First-principles data

Compound  System  Functional  Remark  Activation energy (Ea) relative to the adsorbed reactant state [eV]
surface reaction CH₃CH₂I(ads) → CH₂CH₂I(ads) + H(ads) on Cp-covered Rh(111) (1.9 Cp nm⁻²)  A = 1.57 nm²  optB88-vdW//rev-vdW-DF2  the same calculation in rev-vdW-DF2 missed its lab check on clean surfaces' barriers; only an estimate, as no saddle converged; further bonds break past the saddle  0.88